{"formula": "Ga1 N1", "case": "gallium-site sodium, charge +1, spin 3/2, about C3v symmetry, nucleus: Ga with 4 N at 1.93 to 1.94 Å, 1.94 Å from the atom with the most spin, mean of 6 alike", "xc": "hybrid DFT (HSE06)", "quadrupole coupling eQVzz/h of ⁶⁹Ga [MHz]": 14.0, "field-gradient asymmetry η": 0.35, "net spin on the atom (in its Voronoi cell) [electrons]": -0.007, "net s spin on the atom (in its PAW sphere) [electrons]": -0.006, "net p spin on the atom (in its PAW sphere) [electrons]": -0.011, "net d spin on the atom (in its PAW sphere) [electrons]": 0.009}